Calculated properties

Calculations on Sr substituting for Zr next to F substituting for O in monoclinic ZrO₂ (#14) (charge 0, spin 1/2, on the O site with 3 Zr at a mean 2.09 Å, about C1 symmetry, nucleus: Sr with 1 F at 2.30 Å and 6 O at 2.32 to 2.48 Å, part of the defect, 2.38 Å from the atom with the most spin) with PBEsol on HSE06 geometries (remark: this charge is never the stable one; the isotropic part lacks core polarization) yield a strontium-87 Fermi-contact hyperfine coupling of -14.2 MHz and an axial part (A∥ − A_iso)/2 of the ⁸⁷Sr hyperfine interaction of -5.65 MHz.